Simulation summary

Cu in Fm-3m, free-standing 1.07 nm thick (100) film, 6 atomic layers, with 7.8 N atoms/nm² adsorbed in an ordered layer on the top face, 300 K, current along [011]
functional: r²SCAN
remark: not checked against measurements; the adsorbed layer is unstable against desorbing as molecules
width-normalised ballistic conductance for a chemical potential shift of -0.2 eV: 9.31 G₀/nm
width-normalised ballistic conductance for a chemical potential shift of -0.1 eV: 8.73 G₀/nm
width-normalised ballistic conductance for a chemical potential shift of +0.1 eV: 10.1 G₀/nm
width-normalised ballistic conductance for a chemical potential shift of +0.2 eV: 10.7 G₀/nm

platinum silicide Pt2Si in I4/mmm, unsupported (001) film with a thickness of 0.4 nm, made, 3 atomic planes, both outermost planes Si, [010] transport at 300 K
functional: PBEsol + non-self-consistent spin-orbit coupling on rescaled r²SCAN geometries
remark: not checked against measurements
conductance per unit width in the ballistic limit: 1.44 G₀/nm
area-normalized ballistic conductance: 0.282 ×10¹⁵ S/m²
specific ballistic conductance (G/A) divided by its bulk value: 0.587
conductivity relative to bulk at the same constant relaxation time: 0.392

Pt in Fm-3m, unsupported (111) film with a thickness of 0.68 nm, made, 3-atomic-layer slab, ordered Cl adsorption on the top side at a coverage of 7.5 × 10¹⁴ atoms/cm², conduction along [1-21] at 300 K
functional: GGA-PBEsol
remark: not checked against measurements; the adsorbed atoms are so close that they probably repel and overlap
conductance per unit width in the ballistic limit: 14.2 G₀/nm
area-normalized ballistic conductance: 1.63 ×10¹⁵ S/m²
specific ballistic conductance (G/A) divided by its bulk value: 0.751
conductivity relative to bulk at the same constant relaxation time: 0.618
fraction of the adsorbate-free film's ballistic conductance along the same lattice direction: 0.900

Cu-Al compound Cu2Al3 in P-3m1, unsupported (10-10) film with a thickness of 0.78 nm, made, 7 atomic planes, both outermost planes Al, [0001] transport at 300 K
functional: RPBE on rescaled r²SCAN geometries
remark: not checked against measurements
width-normalised ballistic conductance for a chemical potential shift of -0.2 eV: 4.92 G₀/nm
width-normalised ballistic conductance for a chemical potential shift of -0.1 eV: 5.03 G₀/nm
width-normalised ballistic conductance for a chemical potential shift of +0.1 eV: 5.15 G₀/nm
width-normalised ballistic conductance for a chemical potential shift of +0.2 eV: 5.04 G₀/nm

OsSi in Pm-3m, free-standing 0.83 nm thick (110) film, 4 atomic layers, 300 K, current along [1-10]
functional: r²SCAN
remark: not checked against measurements
conductance per unit width in the ballistic limit: 6.65 G₀/nm
area-normalized ballistic conductance: 0.619 ×10¹⁵ S/m²
specific ballistic conductance (G/A) divided by its bulk value: 1.36
conductivity relative to bulk at the same constant relaxation time: 0.801

niobium phosphide NbP in I4_1md, unsupported (112) film with a thickness of 1.09 nm, made, 10-atomic-layer slab with inequivalent surfaces, ordered N overlayer adsorbed on the Nb-terminated top at a coverage of 3.4 atoms nm⁻², current in the [1-10] direction at 300 K
functional: RPBE on rescaled r²SCAN geometries
remark: not checked against measurements; functionals differ widely on its moments
width-normalised ballistic conductance for a chemical potential shift of -0.2 eV: 1.46 G₀/nm
width-normalised ballistic conductance for a chemical potential shift of -0.1 eV: 1.67 G₀/nm
width-normalised ballistic conductance for a chemical potential shift of +0.1 eV: 3.01 G₀/nm
width-normalised ballistic conductance for a chemical potential shift of +0.2 eV: 3.13 G₀/nm

CuAl2 in I4/mcm, free-standing 1.12 nm thick (101) film, 18 atomic layers, both faces Al-terminated and cut 0.34 Å above the next Cu layer, with 4.3 Cl atoms/nm² adsorbed in an ordered layer on the top face, 300 K, current along [1-1-1]
functional: PBEsol on rescaled r²SCAN geometries
remark: not checked against measurements
conductance per unit width in the ballistic limit: 6.43 G₀/nm
area-normalized ballistic conductance: 0.442 ×10¹⁵ S/m²
specific ballistic conductance (G/A) divided by its bulk value: 0.450
conductivity relative to bulk at the same constant relaxation time: 0.279

Pt-Al compound PtAl in P2_13, unsupported (100) film with a thickness of 1.22 nm, made, 10 atomic layers, Al/Pt termination on both surfaces, each cut 0.92 Å above the next Al/Pt layer, ordered N adlayer on the top surface at 4.2 atoms/nm², T = 300 K, transport along the higher-conductance in-plane <100> direction
functional: PBEsol on rescaled r²SCAN geometries
remark: not checked against measurements
width-normalised ballistic conductance for a chemical potential shift of -0.2 eV: 3.90 G₀/nm
width-normalised ballistic conductance for a chemical potential shift of -0.1 eV: 3.52 G₀/nm
width-normalised ballistic conductance for a chemical potential shift of +0.1 eV: 4.60 G₀/nm
width-normalised ballistic conductance for a chemical potential shift of +0.2 eV: 5.10 G₀/nm

tantalum nitride TaN in Fm-3m, unsupported (100) film with a thickness of 1.32 nm, made, 6-layer slab at 300 K, current in the [011] direction
functional: RPBE on rescaled r²SCAN geometries
remark: not checked against measurements
conductance per unit width in the ballistic limit: 20.9 G₀/nm
area-normalized ballistic conductance: 1.22 ×10¹⁵ S/m²
specific ballistic conductance (G/A) divided by its bulk value: 0.754
conductivity relative to bulk at the same constant relaxation time: 0.606

CoSi in P213, free-standing 1.1 nm thick (100) film, 20 atomic layers, both faces Co/Si-terminated and cut 0.87 Å above the next Co/Si layer, with 5.2 Cl atoms/nm² adsorbed in an ordered layer on the top face, 300 K, current along the less conductive in-plane <100> axis
functional: PBEsol on rescaled r²SCAN geometries
remark: not checked against measurements; functionals differ widely on its moments
width-normalised ballistic conductance for a chemical potential shift of -0.2 eV: 3.23 G₀/nm
width-normalised ballistic conductance for a chemical potential shift of -0.1 eV: 3.45 G₀/nm
width-normalised ballistic conductance for a chemical potential shift of +0.1 eV: 3.16 G₀/nm
width-normalised ballistic conductance for a chemical potential shift of +0.2 eV: 2.53 G₀/nm

tantalum silicide TaSi2 in P6_222, unsupported (0001) film with a thickness of 1.31 nm, made, 6-layer slab at 300 K, current in the [11-20] direction
functional: PBEsol on rescaled r²SCAN geometries
remark: not checked against measurements
width-normalised ballistic conductance for a chemical potential shift of -0.2 eV: 10.5 G₀/nm
width-normalised ballistic conductance for a chemical potential shift of -0.1 eV: 9.70 G₀/nm
width-normalised ballistic conductance for a chemical potential shift of +0.1 eV: 9.82 G₀/nm
width-normalised ballistic conductance for a chemical potential shift of +0.2 eV: 9.31 G₀/nm

Au-Al compound AuAl2 in Fm-3m, unsupported (110) film with a thickness of 1.7 nm, made, 8-layer slab at 300 K, current in the [1-10] direction
functional: r²SCAN
remark: not checked against measurements
width-normalised ballistic conductance for a chemical potential shift of -0.2 eV: 15.2 G₀/nm
width-normalised ballistic conductance for a chemical potential shift of -0.1 eV: 15.1 G₀/nm
width-normalised ballistic conductance for a chemical potential shift of +0.1 eV: 14.6 G₀/nm
width-normalised ballistic conductance for a chemical potential shift of +0.2 eV: 13.8 G₀/nm